Computed values

We ran r²SCAN on trigonal SrSnTeO6(11-22) (P312) and found that its surface energy is 1.06 J/m2.
When orthorhombic LiSc5Cd6 (Immm) is calculated with linear response in r2SCAN, the electron-phonon coupling λ is 0.35.
When orthorhombic Sr2GaN (Pnma) is calculated with r²SCAN, the energy of formation is -0.65 eV/atom.
We ran r2SCAN+rVV10 on orthorhombic Y3Ag4Ge4 (Immm) and found that its bulk modulus is 99 GPa.
When orthorhombic TlTaSe3 (Pnma) is calculated with HSE, the calculated band gap is 0.63 eV.
We ran r²SCAN on orthorhombic Ca3AlGe3 (Imm2) and found that its net moment is 0.00 μB/atom.
We ran GGA-PBEsol on tetragonal Ga2GeTe (I-42d) and found that its energy of formation is -0.16 eV/atom.
When wurtzite MgO is calculated with HSE, the calculated band gap is 5.15 eV. In the lab, MgO (phase not stated) shows a band gap of 7.8 eV (bulk value, approximate).
When orthorhombic ZnGa2GeN4(120) (Pmn21) is calculated with r²SCAN, the surface energy is 1.84 J/m2.
When rhombohedral YSc3Ni4(01-15) (R-3m) (spin-paired calculation) is calculated with r²SCAN, the work function is 3.27 eV.
We ran r²SCAN on orthorhombic Ca5Al2As6 (Pbam) and found that its calculated Kane energy of the transition across the least direct gap is 0.03 eV.
We ran r2SCAN+U on 1T-MnO2 (P-3m1) and found that its shear modulus is 43 GPa and its Young's modulus is 104 GPa.
When cubic CuIn2Se4 (Fd-3m) is calculated with r2SCAN+rVV10, from the optical spectrum, the plasma energy of the free electrons is 2.23 eV.
When cubic Li4CdIn3 (Im-3m) is calculated with r2SCAN+rVV10, from the Fermi surface, the mean plasma frequency is 7.39 eV.
When rhombohedral LiLuSe2 (R-3m) is calculated with r²SCAN, the energy of formation is -1.91 eV/atom.
When tetragonal Cd4TeSeS2 (I-42m) is calculated with HSE, the calculated least direct gap is 1.59 eV and the calculated band gap with spin-orbit coupling is 1.43 eV.
When tetragonal AgMg2AlTe4 (I-42m) (temperature: 300) is calculated with Boltzmann equation in PET-MAD, on a structure that the potential relaxed and DFT didn't, the share of the lattice thermal conductivity that is tunnelling between modes at 300 K by the Boltzmann equation in a learned potential is 1.99 %, the share of the heat-carrying phonons' scattering that is by four-phonon collisions at 300 K by the Boltzmann equation in a learned potential is 21.5 %, the free path beyond which half of the heat is carried at 300 K by the Boltzmann equation in a learned potential is 111.9 nm, the lattice thermal conductivity along a at 300 K by the Boltzmann equation in a learned potential is 3.55 W/(m K), the lattice thermal conductivity along b at 300 K by the Boltzmann equation in a learned potential is 3.55 W/(m K) and the lattice thermal conductivity along c at 300 K by the Boltzmann equation in a learned potential is 3.45 W/(m K).
We ran harmonic phonons (r2SCAN+U, with PBEsol+U's Born charges) on CuZnW2O8 (P1) and found that its lowest optical phonon at Γ (negative if imaginary) by r2SCAN+U is 83 cm⁻¹, its mean phonon frequency by r2SCAN+U is 381 cm⁻¹, its zero-point energy by r2SCAN+U is 70.8 meV per atom, its top of the phonon spectrum by r2SCAN+U is 924 cm⁻¹ and its harmonic heat capacity per volume at 298 K by r2SCAN+U is 2.781 MJ/(m³·K).
When tetragonal Y2MgGa2(310) (P4/mbm) is calculated with r²SCAN, the surface energy is 1.28 J/m2.
When monoclinic Pr2Ni(100) (C2/m) (spin-paired calculation) is calculated with r²SCAN, the surface energy is 0.67 J/m2.
When rhombohedral AlSbO3 (R-3) is calculated with HSE06+D3, the energy of formation is -2.26 eV/atom.
When antifluorite K2O (Fm-3m) is calculated with r²SCAN, the shear modulus is 15 GPa and the Young's modulus is 39 GPa.
When monoclinic Ti3GeO8 (P2/m) is calculated with HSE, the calculated least direct gap is 3.26 eV, the calculated band gap with spin-orbit coupling is 3.26 eV, the density is 4.74 g/cm³ and the energy above competing phases is 28 meV/atom.
When ZnAl2S4 (Fd-3m) is calculated with r²SCAN, the energy of formation is -1.20 eV/atom.